r2SCAN meta-GGA predicts that a dilute Sn impurity in ScTi9N9 (space group P-1) has an enthalpy of dissolution per Sn atom of 4.87 eV, a Sn solution enthalpy at saturation of 4.87 eV and a relaxation volume of the Sn solute of 5.5 Å3. r2SCAN meta-GGA gives a dilute Sn impurity in MnCo4Ge6 (space group I-42m) an enthalpy of dissolution per Sn atom of 0.31 eV, a Sn solution enthalpy at saturation of 0.31 eV and a relaxation volume of the Sn solute of 5.5 Å3. r2SCAN meta-GGA gives a dilute Sn solute in Ru5Si3 (space group Pbam) an enthalpy of dissolution per Sn atom of 0.56 eV, a Sn solution enthalpy at saturation of 0.82 eV and a relaxation volume of the Sn solute of 8.2 Å3. r2SCAN meta-GGA predicts that a dilute Sn impurity in MoRu3 (space group P-6m2) has an enthalpy of dissolution per Sn atom of 0.17 eV, a Sn solution enthalpy at saturation of 0.39 eV and a relaxation volume of the Sn solute of 5.9 Å3. r2SCAN meta-GGA gives a dilute Sn impurity in Zr4C3 (space group C2/m) an enthalpy of dissolution per Sn atom of 2.34 eV, a Sn solution enthalpy at saturation of 3.74 eV and a relaxation volume of the Sn solute of 23.2 Å3. r2SCAN meta-GGA gives a dilute Sn solute in Hf4ZrN5 (space group I4/m) an enthalpy of dissolution per Sn atom of 4.43 eV, a Sn solution enthalpy at saturation of 4.43 eV and a relaxation volume of the Sn solute of 3.1 Å3. r2SCAN meta-GGA predicts that a dilute Sn impurity in alpha-WSi2 has an enthalpy of dissolution per Sn atom of 1.93 eV, a Sn solution enthalpy at saturation of 1.93 eV and a relaxation volume of the Sn solute of 9.3 Å3. r2SCAN meta-GGA gives a dilute Sn impurity in HfTiC (space group C2/m) an enthalpy of dissolution per Sn atom of 2.52 eV, a Sn solution enthalpy at saturation of 3.83 eV and a relaxation volume of the Sn solute of -0.7 Å3. r2SCAN meta-GGA predicts that a dilute Sn impurity in Ta5B6 (space group Cmmm) has an enthalpy of dissolution per Sn atom of 4.12 eV, a Sn solution enthalpy at saturation of 4.12 eV and a relaxation volume of the Sn solute of 2.8 Å3. r2SCAN meta-GGA gives a dilute Sn solute in Ti5MoN6 (space group C2/m) an enthalpy of dissolution per Sn atom of 3.66 eV, a Sn solution enthalpy at saturation of 3.66 eV and a relaxation volume of the Sn solute of 7.1 Å3. r2SCAN meta-GGA gives a dilute Sn impurity in Hf4SiC2 (space group Cmcm) an enthalpy of dissolution per Sn atom of -0.04 eV, a Sn solution enthalpy at saturation of 0.76 eV and a relaxation volume of the Sn solute of 7.9 Å3. DFT (PBEsol) gives a dilute Sn impurity in Ti2TaC3 (space group Pnma) an enthalpy of dissolution per Sn atom of 4.58 eV, a Sn solution enthalpy at saturation of 4.58 eV and a relaxation volume of the Sn solute of 3.9 Å3. r2SCAN meta-GGA predicts that a dilute Sn impurity in Fe5Co4 (space group I4/mmm) has an enthalpy of dissolution per Sn atom of 1.11 eV, a Sn solution enthalpy at saturation of 1.11 eV and a relaxation volume of the Sn solute of 8.8 Å3. r2SCAN meta-GGA predicts that a dilute Sn impurity in WMo (space group Fd-3m) has an enthalpy of dissolution per Sn atom of 1.25 eV, a Sn solution enthalpy at saturation of 1.25 eV and a relaxation volume of the Sn solute of 3.6 Å3. r2SCAN meta-GGA predicts that a dilute Sn impurity in Zr3AlC (space group Cmcm) has an enthalpy of dissolution per Sn atom of -1.80 eV, a Sn solution enthalpy at saturation of -0.07 eV and a relaxation volume of the Sn solute of 3.9 Å3. r2SCAN meta-GGA gives a dilute Sn impurity in YSi2 (space group P6/mmm) an enthalpy of dissolution per Sn atom of 1.02 eV, a Sn solution enthalpy at saturation of 1.02 eV and a relaxation volume of the Sn solute of 16.3 Å3.